Crystal, Case, Theory, Remark, Result
amorphous SiO2 with 4.1 OH per nm², "reaction O-[C3H9Si]* + Hf(NEtMe)4 → O-Hf(NEtMe)3* + [C3H9Si]NEtMe (Hf(NEtMe)4 = tetrakis(ethylmethylamido)hafnium) at a full inhibitor layer of (dimethylamino)trimethylsilane (bound by SiMe3(NMe2) + H* → SiC3H9* + C2H7N; 2.8 per nm²), less one molecule per cell,, 1.45 nm² cell", ωB97M-V//r2SCAN+rVV10, not checked against measurements; one patch of a glass that a learned potential made; the slab has a lower form, apparent activation energy relative to the separated reactants 1.09 eV; activation barrier relative to the adsorbed state 2.03 eV; energy change of reaction from isolated reactants to adsorbed products -0.49 eV
tetragonal (P42/nmc) Hf0.5Zr0.5O2:La with La at a cation-site fraction of 6.25% and compensating V_O at an O-site fraction of 1.56%, "epitaxial constraint: polar phase (001), biaxial strain -1%, orientation of lowest energy for this phase, 1 SQS, Hf15Zr15La2O63", r2SCAN+rVV10, "this method missed its lab check; the tetragonal cell is distorted, and is tetragonal only on average", "ε_r^S (static, mean) 53.7; static permittivity normal to the film at fixed strain, with its fourfold axis in the film's plane 52.9; ε_min^S (static, smallest principal value) 20.9; ε_2^S (static, ε_1^S ≤ ε_2^S ≤ ε_3^S, principal values) 50.5; highest principal static relative permittivity at constant strain 89.8"